First-principles data

With transition-state theory on rev-vdW-DF2//r²SCAN+rVV10 (no better than guessing on published processes), we obtain for the initial uptake of methoxo(methyl)bis(methylcyclopentadienyl)hafnium after the inhibitor butanethiol (100 Pa; a full layer wherever it stays) on clean Cu(111) vs. amorphous HfO<sub>2</sub> with 6.7 OH/nm² (precursor at 10 Pa) (remark: this method missed its lab check on sticking probabilities; first steps on ideal surfaces, not a film's selectivity; one patch of a glass that a learned potential made; the limits are for a further step that takes 1 s or no time; this approach missed its lab check on selectivity; uptake on Cu(111) is rough; uptake on HfO2 is rough) a lower limit of log10 of the uptake rate on Cu(111) over that on HfO2 (150 °C) of -24.1, a lower limit of log10 of the uptake rate on Cu(111) over that on HfO2 (250 °C) of -21.5, a upper limit of log10 of the uptake rate on Cu(111) over that on HfO2 (150 °C) of -8.5 and a upper limit of log10 of the uptake rate on Cu(111) over that on HfO2 (250 °C) of -6.6.